{"compound": "amorphous SiO2 with 4.1 OH/nm²", "system": "reaction Ru(tmm)(CO)3 → Ru(tmm)(CO)2* + CO (Ru(tmm)(CO)3 = tricarbonyl(trimethylenemethane)ruthenium) at a full inhibitor layer of (3-aminopropyl)triethoxysilane (bound by APTES + H* → SiC7H18NO2* + C2H6O; 1.4 per nm²), 10 Pa gas pressure, 1.45 nm² cell", "method": "transition-state theory on optB88-vdW//r2SCAN+rVV10", "remark": "not checked against measurements; from a constrained structure, not a true saddle; one patch of a glass that a learned potential made; the slab has a lower form; with estimated vibrations", "log10 of the first-order rate constant for reaction of the adsorbed species, in s⁻¹, at 250 °C": -8.4}